Computed values

Within hybrid DFT (HSE06), a defect pair of a substitutional phosphorus atom and the hydrogen interstitial in α-germanium (trigonal C_3v center with net charge 0, cell parameters taken from experiment) (remark: the structure may be metastable in r2SCAN) is found to have a H-Ge bond distance at the defect in the 64-site cell with one k-point of 1.605 Å and an average P–Ge bond length (3 bonds of the defect P, 64-site supercell, single k-point) of 2.377 Å.

A defect pair of germanium substituting for gallium and the hydrogen interstitial in wurtzite gallium(III) nitride (Cs geometry, charge q = 0) was studied in HSE06 at r²SCAN's lattice, where its H–Ge bond length at the defect equals 1.667 Å.

Within PBEsol at r²SCAN's lattice, a vacancy of Si next to interstitial H in zinc-blende SiGe in F-43m (an ordered alloy, charge -1, C3v symmetry) (remark: the ground state's spin is unsure; another spin is lower in r2SCAN) is found to have a H-Ge bond distance at the defect in the 64-site cell with one k-point of 1.567 Å.

A defect pair of germanium substituting for aluminum and the hydrogen interstitial in sapphire (aluminum oxide) (defect charge -1, C3 point symmetry) was studied in HSE06 at r²SCAN's lattice, where its H–Ge bond length at the defect equals 1.477 Å.